Crystal & System & Theory & Remark & Binding energy E$_{b}$ of the titanium 2p3/2 level with respect to the vacuum level of the surface without adsorbates (calibrated to one measured line) [eV] \\
\hline
hydroxylated anatase TiO2(001), with 4.7 terminal OH per nm² & Ti atom (in C12H30N3Ti; bonded to 3 N, and to O of the surface) of the adsorbed product of the step O-H* + Ti(NEt2)4 → O-Ti(NEt2)3* + HNEt2, coverage 0.78 per nm² & r2SCAN ΔSCF on r2SCAN+rVV10 geometries & its lab check passed, but had no case like this; the real surface's full reconstruction is left out; its calibration, in a metal, may not carry over; the product may have lower forms; less sure for a transition metal in a compound & 460.78 \\